{"formula": "Sn3MoTa6Hf2 (111) surface", "sg": "Cccm", "xc": "r2SCAN meta-GGA", "surface energy [J/m²]": 2.02}
{"formula": "AlInP2", "sg": "P-4m2", "xc": "r2SCAN+rVV10", "B_0 [GPa]": 81}
{"formula": "Ag2Pd2Lu", "sg": "Cmmm", "xc": "DFT (PBEsol)", "total magnetic moment per atom [μ_B/atom]": 0.00}
{"formula": "BaCaMgWN4", "sg": "P-1", "xc": "DD-r2SCANH with spin-orbit coupling", "offset of the lowest direct gap above the band gap computed with DD-r²SCANH [eV]": 0.00}
{"formula": "BiIn3Ni4Zr3LuLi3", "sg": "Cm", "xc": "HSE06 hybrid DFT", "calculated band gap [eV]": 0.52}
{"formula": "InK5Se4", "sg": "Pmn21", "xc": "HSE06 hybrid DFT", "calculated direct gap E_g^dir [eV]": 2.91}
{"formula": "SnZn2BeP2Te2", "sg": "P-4m2", "xc": "r2SCAN+rVV10", "B_0 [GPa]": 66}
{"formula": "AuO", "sg": "P21/c", "case": "gap: G0W0, wavelength: 193, period: 100, width: 30, height: 150", "xc": "Meep, on r2SCAN with the gap of G0W0 from r2SCAN", "ER of the wire-grid polarizer (WGP) at 193 nm [dB]": 36.4, "wire grid polarizer transmission (193 nm) [%]": 28}
{"formula": "TiScN2", "sg": "R-3m", "xc": "r2SCAN+rVV10", "calculated band gap [eV]": 0.00}
{"formula": "Al3Se4", "sg": "R-3m", "xc": "r2SCAN+rVV10", "B_0 [GPa]": 45}
{"formula": "SbSiTe3", "sg": "R-3", "xc": "r2SCAN+D4", "elastic shear modulus [GPa]": 13, "Young's modulus (Y) [GPa]": 33}
{"formula": "AlGa3TeSe3", "sg": "P3m1", "xc": "r2SCAN+D4", "D_calc [g/cm3]": 4.75}
{"formula": "ZrSe2S", "sg": "P21/m", "xc": "G0W0 from r2SCAN, with spin-orbit coupling where it matters, averaged at 300 K, over all directions", "average electron effective mass (G0W0) [m₀]": 0.31}
{"formula": "Sc2SbO2", "sg": "I4/mmm", "xc": "r2SCAN meta-GGA", "mean atomic volume [Å3/atom]": 16.5}
{"formula": "HfOBr2", "sg": "Imm2", "xc": "r2SCAN meta-GGA", "D_calc [g/cm3]": 5.72, "atomisation energy per atom [eV/atom]": 5.23}
{"formula": "T2-MgAl2C2", "sg": "P-3m1", "xc": "r2SCANh", "ΔE_f [eV/atom]": -0.20}
{"formula": "BeTe", "sg": "Pnnm", "xc": "r2SCAN+rVV10", "D_calc [g/cm3]": 4.84, "atomisation energy per atom [eV/atom]": 3.58, "measured": "BeTe (F-43m): cohesive energy = 661 kJ/mol (heats of formation); BeTe (zincblende, F-43m): density = 5.09 g/cm³ (calculated (X-ray) density)"}
{"formula": "Ga5Zn3Ba4", "sg": "P-6m2", "xc": "r2SCAN meta-GGA", "B_0 [GPa]": 38}
{"formula": "PdBaP2O7", "sg": "C2/c", "xc": "r2SCAN+rVV10", "B_0 [GPa]": 36}
{"formula": "AlCa2SbO6", "sg": "P21/c", "xc": "r2SCAN meta-GGA", "calculated band gap [eV]": 4.10}
{"formula": "MgSnP2", "sg": "P-4m2", "xc": "r2SCAN+rVV10", "D_calc [g/cm3]": 3.45, "energy relative to competing phases [meV/atom]": 18, "atomisation energy per atom [eV/atom]": 3.48}
{"formula": "Ti3GeO8", "sg": "C222", "xc": "HSE06 hybrid DFT", "calculated band gap [eV]": 4.05}
{"formula": "SnCd3Cu9Sb3S13", "sg": "P1", "xc": "HSE06 hybrid DFT", "mean atomic volume [Å3/atom]": 20.9}
{"formula": "TaCdBa2O6 (311) surface", "sg": "Fm-3m", "xc": "r2SCAN meta-GGA", "remark": "perhaps lowered by a distortion", "surface energy [J/m²]": 0.93}
{"formula": "AlGaAg", "sg": "P3m1", "xc": "r2SCAN meta-GGA", "total magnetic moment per atom [μ_B/atom]": 0.00}
{"formula": "Cu3VSe4", "sg": "P-43m", "case": "temperature: 300, bands: hse06, carriers: electrons, doping: 19", "xc": "strained cells' levels (r2SCAN, without spin-orbit coupling)", "electron deformation potential [eV]": 1.7}
{"formula": "Li2CuSn", "sg": "F-43m", "case": "spin-orbit: if heavy", "xc": "the Boltzmann equation for a metal (r2SCAN, scaled by Ziman's formula, with PBEsol's spin-orbit correction)", "ρ_ph(77 K) from Ziman's formula (r2SCAN, with any SOC correction) [μΩ·cm]": 1.19}
{"formula": "PtP2", "sg": "R-3m", "xc": "HSE06+D3", "calculated band gap [eV]": 0.00}
{"formula": "InSbSe3", "sg": "Pnma", "xc": "r2SCAN+rVV10", "total (electronic + ionic) dielectric constant": 29.3}
{"formula": "Sn2PtS6", "sg": "P-31m", "xc": "HSE06+D3", "ΔE_f [eV/atom]": -0.51}
{"formula": "GaHf2Sb", "sg": "P21", "xc": "HSE06 hybrid DFT", "calculated band gap [eV]": 0.00}
{"formula": "MnAs2", "sg": "I212121", "xc": "r2SCAN meta-GGA", "mean atomic volume [Å3/atom]": 22.3}